Calculated properties

RbYSnBr6 (P312, #149) | HSE03 | calculated electronic band gap: 4.12 eV
Ti2TaW5 (C2/m, #12), (001) biaxial strain, ε∥ = +4.5%, ε⊥ = 0 | r²SCAN | calculated electronic band gap: 0.00 eV
BaCuSiGe2 (I4mm, #107) | HSE | calculated electronic band gap: 0.00 eV
SnPbScI7 (Cm, #8) | r²SCAN | calculated electronic band gap: 1.91 eV
YAlSbAsO8 (I-4m2) | HISS | calculated electronic band gap: 4.41 eV
Fr2MoAgCl6 (Fm-3m, #225), using the Fr2MoAgBr6 cell parameters | GGA-PBEsol | calculated electronic band gap: 0.50 eV
SrMg2TeO6 (R-3), at 2.5 GPa | HSE | calculated electronic band gap: 5.07 eV
MgMo2Au3 (P4/mmm, #123), using the MgMo2Rh3 cell parameters | HSE | calculated electronic band gap: 0.00 eV